HSE06 ΔSCF on r2SCAN+rVV10 geometries predicts that a surface N atom (bonded to 2 Si, and to Ta of the adsorbate; 0.2 Å below the adsorbate-free surface's top heavy atom) beside intact adsorbed TaCl5 on bare (0001)-oriented β-Si3N4 surface (coverage = 0.67/nm2) (remark: its lab check passed, but had no case like this; the surface is metastable, as it has a lower form; partly dissociated, with a bond stretched by over 18%; less sure, as electrons probably drifted into a level that the hole pulls down) has a binding energy Eb of the nitrogen 1s level with respect to the vacuum level of the surface without adsorbates (calibrated to one measured line) of 403.68 eV and a N 1s relative binding energy (substrate line set to zero) of 1.02 eV.